| crystal | case | method | remark | cation layer 13–14 spacing (numbering from the +P face) [Å] | cation layer 14–15 spacing (numbering from the +P face) [Å] | cation layer 15–16 spacing (numbering from the +P face) [Å] |
|---|---|---|---|---|---|---|
| freestanding (101)-oriented Hf0.5Zr0.5O2 thin film 16 cation layers thick, cut from the ferroelectric orthorhombic Pca2_1 phase | polar axis c, Hf and Zr in alternate planes, bare | r²SCAN+rVV10 | not checked against measurements; it may have no barrier to the lower form; only metastable | 1.876 | 1.936 | 1.607 |